[r2SCAN+SOC] AgBaGaPd (R3m, No. 160): mean density of states in a window of roughly ±0.2 eV centred on E_F = 0.557 states/eV per atom, average band velocity magnitude at E_F = 5.637 10⁵ m/s
[PET-OMAD-S (machine-learned potential)] CdIn2Mg3Sn2Sr2 (C2, No. 5): formation energy from the elements = -0.40 eV atom⁻¹
[hybrid DFT (HSE06)] Pb2Se4TeZn3 (R3m, No. 160): computed energy gap = 0.61 eV
[DFT (PBEsol)] Co2RuSi3 (P4/mmm, No. 123): cell parameter a = 2.861 Å, cell parameter along the c axis = 8.132 Å, crystal density = 7.566 g cm⁻³, mean NN distance = 2.419 Å
[r2SCAN+D3(BJ)] AuOCl (gold(III) oxide chloride) (P-1, No. 2) (remark: without LO-TO splitting): ω_max(Γ) = 636 cm⁻¹
[DFT (r2SCAN)] AlBN2 (P3m1), +1% biaxial strain in the (0001) plane (remark: without LO-TO splitting): ω_max(Γ) = 1022 cm⁻¹
[hybrid DFT (HSE06)] AcClS (F-43m, No. 216), (111)-plane biaxial strain: -1% (remark: without LO-TO splitting): ω_max(Γ) = 224 cm⁻¹
[r2SCAN+D3(BJ)-ATM] BaLiSScSe2 (Cmcm, No. 63), (100)-plane biaxial strain: +1%: computed energy gap = 1.60 eV
[DFT-LDA] AgHg2InS4 (I-42m): volume = 24.0 Å³ per atom
[DFT (PBEsol)] HfPdAgAl (F-43m) (remark: without LO-TO splitting): ω_max(Γ) = 227 cm⁻¹
[DFT (PBEsol)] Ag2HgSiSSe3 (Cm): lowest optical-branch frequency at the BZ center (negative for an imaginary mode) = 19.37 cm⁻¹
[DFT (r2SCAN)] Ti2GeC (R-3m): e-ph resistivity at 300 K (I ∥ ab) = 33.01 uOhm cm, ρ_c (phonon-limited, 300 K) = 60.75 uOhm cm, electron-phonon interaction constant lambda = 0.716, electron mean free path λ (300 K) = 3.456 nm [lab value: Ti2GeC (MAX phase): resistivity = 30 μΩ cm (300 K, residual resistivity ratio 3.2)]
[PET-OMAD-S (machine-learned potential)] LaZrB4 (P6/mmm): elastic modulus C44 = 253.7 GPa, Poisson's ratio (Voigt–Reuss–Hill average) = 0.069, polycrystalline longitudinal sound velocity = 9.360 km s⁻¹, polycrystalline transverse sound velocity = 6.369 km s⁻¹, Θ_D (elastic) = 912.2 K
[PET-MAD-S 1.6 (machine-learned potential)] Mo2Ta2V (R-3m, No. 166): elastic modulus C44 = 69.27 GPa, Poisson's ratio (Voigt–Reuss–Hill average) = 0.325, polycrystalline longitudinal sound velocity = 4.585 km s⁻¹, polycrystalline transverse sound velocity = 2.337 km s⁻¹, Θ_D (elastic) = 308.1 K
[hybrid DFT (HSE06)] Pd5TiZn (P4/mmm, No. 123): elastic modulus C33 = 159.0 GPa, elastic modulus C44 = 82.66 GPa, Poisson's ratio (Voigt–Reuss–Hill average) = 0.334, polycrystalline longitudinal sound velocity = 4.730 km s⁻¹, polycrystalline transverse sound velocity = 2.362 km s⁻¹, Θ_D (elastic) = 316.3 K
[DFT (PBEsol)] Ag2Bi2K3Rb (Pm, No. 6) (remark: doubtful): static relative permittivity = 13.6
[HSE06+D3(BJ)] WSeTe (C2/m), -3% biaxial strain in the (100) plane: computed energy gap = 0.00 eV
[PET-MAD-S 1.6 (machine-learned potential)] RbAg3Se2 (P-3m1): elastic modulus C44 = 12.45 GPa, Poisson's ratio (Voigt–Reuss–Hill average) = 0.265, polycrystalline longitudinal sound velocity = 2.318 km s⁻¹, polycrystalline transverse sound velocity = 1.310 km s⁻¹, Θ_D (elastic) = 138.3 K
[SevenNet-0 (machine-learned potential)] AgInO8Te2 (C2/m, No. 12): VRH shear modulus G = 12.85 GPa, Young's modulus E in the Hill approximation = 32.72 GPa, Poisson's ratio (Voigt–Reuss–Hill average) = 0.273, polycrystalline longitudinal sound velocity = 2.899 km s⁻¹, polycrystalline transverse sound velocity = 1.619 km s⁻¹, Θ_D (elastic) = 208.3 K
[LDA+SOC] Mn3Te4Zn (R3m, No. 160) (remark: not the ground state): net spin moment = 1.83 Bohr magnetons per atom
[DFT (PBEsol)] Cd3Zn2S4Se (R3m), -1% uniaxial strain along [11-20]: lowest optical-branch frequency at the BZ center (negative for an imaginary mode) = 26.23 cm⁻¹
[SCAN] CGe3Si2Sn2 (Amm2, No. 38) (remark: doubtful: the k-mesh, or the interpolation on it, may be too coarse): mean density of states in a window of roughly ±0.2 eV centred on E_F = 0.116 states/eV per atom
[SG4] CdHgS4Zn2 (P-42m, No. 111): formation energy from the elements = -0.53 eV atom⁻¹
[r2SCAN+rVV10] As2PbZn (R3m, No. 160), constrained to the ZnSnAs2 lattice: computed energy gap = 0.00 eV